DFT results

Formula & Space group & Case & Theory & Remark & Result \\
\hline
LiAu2 & Fd-3m & constrained to the LiPt2 lattice & PBEsol & - & mean distance to the closest neighbouring atom 2.746 angstrom; ⟨d_NN⟩ (Au site, 6-fold coordination) 2.596 angstrom \\
Cd5SSeTe3 & Cm & under biaxial strain of +3% in the (001) plane & r2SCAN & - & calculated lowest direct bandgap 0.881 eV \\
ZrNbFe2P2 & Pmn21 & - & AM05 & - & calculated VBM–CBM gap 0.00 eV \\
AlYCu2 & Fm-3m & - & PBEsol & - & DOS within ~0.2 eV of E_F 0.377 states/eV per atom; ⟨v_F⟩ 6.155 10⁵ m/s; Hill-averaged shear modulus G_H 29.67 GPa; Hill-averaged Young's modulus 81.20 GPa; second-order elastic constant C11 151.4 GPa; second-order elastic constant C12 78.38 GPa \\
MoCoNi2Si5 & Imm2 & under biaxial strain of -2% in the (100) plane & PET-OMat-S (machine-learned potential) & - & volume 13.4 Å^3/atom \\
Rb4ZrTiSb4 & I222 & - & PET-OMat-S (machine-learned potential) & - & bulk elastic modulus 16 GPa \\
Ca4SnGeS6 & C2/m & - & HSE06 & - & formation energy from the elements -1.61 eV atom⁻¹ \\
Mn5Ni & Pmmm & - & PBEsol & - & DOS within ~0.2 eV of E_F 1.197 states/eV per atom \\
Ta5Ag3 & C2/m & under biaxial strain of +0.8% in the (010) plane & EAM (force field) & - & strain energy per atom 1.641 meV atom⁻¹; average in-plane normal stress (+ tensile, − compressive) 1.776 GPa \\
MgSn5O6 & P4mm & under biaxial strain of -1% in the (001) plane & HSE06@PBE & - & calculated VBM–CBM gap 0.74 eV \\
Hf4Si2CN & P-3m1 & - & HSE12s & without LO-TO splitting & highest phonon wavenumber at q = 0 (without LO–TO splitting) 613 1/cm \\
Fe7Mn & Pmmm & - & LDA & doubtful: it includes the strain energy of another functional's geometry & formation energy from the elements 0.22 eV atom⁻¹ \\
Hf5C4O & R-3m & -1% uniaxial strain along [11-20] & HSE06 & - & DOS within ~0.2 eV of E_F 0.236 states/eV per atom \\
Na2ScCrSe4 & P2/m & ferromagnetic alignment & B1WC & - & calculated VBM–CBM gap 1.43 eV \\
TiMnO4 & P21/c & - & SevenNet-0 (machine-learned potential) & without LO-TO splitting & highest phonon wavenumber at q = 0 (without LO–TO splitting) 691 1/cm \\
L12 Ni3In & - & - & PBEsol+SOC & - & DOS within ~0.2 eV of E_F 1.048 states/eV per atom; largest on-site spin moment 0.250 μ_B; maximum on-site orbital magnetic moment (absolute value) 0.021 μ_B \\
CsSrCaO6Br & R3 & constrained to the CsSrCaO6I lattice & DSH & - & calculated lowest direct bandgap 5.118 eV \\
MnPt7 & R-3m & - & PBEsol & - & second-order elastic constant C44 78.62 GPa; maximum zone-centre phonon frequency ω_max of the modelled cell 206.6 1/cm; largest on-site spin moment 3.943 μ_B; Poisson's ratio (Voigt–Reuss–Hill average) 0.353; longitudinal wave speed c_L in a polycrystal 4.378 km s⁻¹; polycrystalline shear wave velocity 2.084 km s⁻¹ \\
Cd3Hg2S3Te2 & I-4m2 & uniaxial [001] strain of -1.2% & PBEsol & - & strain energy per atom 0.328 meV atom⁻¹; uniaxial stress (+ tensile, − compressive) -0.273 GPa \\
Cu5AgP & P4/mmm & +2.25% shear strain between [110] and [001] & LDA & - & calculated VBM–CBM gap 0.00 eV \\
Zr3ReAl3Si2 & P-62m & - & BLYP & - & DOS within ~0.2 eV of E_F 0.564 states/eV per atom \\
Cu6TaVTe8 & P-4m2 & - & PBEsol & - & volume 24.8 Å^3/atom \\
TiCr2VC2 & P63/mmc & constrained to the TiCr2AlC2 lattice & PBEsol & - & mean distance to the closest neighbouring atom 2.094 angstrom; ⟨d_NN⟩ (V site, 12-fold coordination) 2.772 angstrom \\
MgPb3Sn2Te6 & P3m1 & - & HSE06 & - & calculated VBM–CBM gap 0.73 eV \\
C2H6Se6 & P21/c & - & rVV10 & - & average electron effective mass 1.31 m₀ \\
Pb2Sn2HgS5 & Cm & +0.5% biaxial strain in the (001) plane & PBEsol & - & calculated VBM–CBM gap 0.34 eV \\
MoIr3 & Cmcm & - & HSE06 & - & DOS within ~0.4 eV of E_F 0.470 states/eV per atom \\
LaPbBi2 & P4/mmm & - & HSE06 & doubtful & DOS within ~0.2 eV of E_F 0.462 states/eV per atom; ⟨v_F⟩ 8.887 10⁵ m/s \\
Au2CdZn & P4/mmm & input structure in space group P4/mmm & SCAN & - & DOS within ~0.2 eV of E_F 0.229 states/eV per atom; ⟨v_F⟩ 13.29 10⁵ m/s \\
C22H14N2 & P21/c & at 2 GPa & r²SCAN+D3(BJ) & - & orientationally averaged effective hole mass (harmonic average) 1.827 m₀ \\
Cs2NaFeF6 & Fm-3m & - & TPSS & - & net magnetic moment μ 0.50 μB per atom \\
MoCo2Pt & P4/mmm & - & PBEsol & - & volume 12.4 Å^3/atom \\